Simulation summary

| crystal | case | method | remark | Rice-Wang embrittlement energy per solute atom, signed negative for embrittlers and positive for cohesion enhancers, solute at its lowest-energy site on either fracture surface [eV] | change in work of separation per unit area (solute at its most stable site on either fracture surface) [J/m²] | surface binding energy of the solute with respect to an interstitial site in bulk TiSi2, most stable site on either fracture surface, negative for binding [eV] |
|---|---|---|---|---|---|---|
| H interstitial at the (101) twin boundary of C54-type TiSi2 | one impurity atom per 0.80 nm², a being the shortest cell edge and c the longest | DFT-r2SCAN | not checked against measurements; the host has moments that may be an artifact | -1.07 | -0.21 | -0.97 |